Formula & Space group & Functional & Lattice parameter along the a axis [Å] & Length of lattice vector c [Å] & expt. \\
\hline
AlB2-type ZrB2 & P6/mmm & r²SCAN0 & 3.159 & 3.530 & a = 3.169, c = 3.53 Å (hexagonal) \\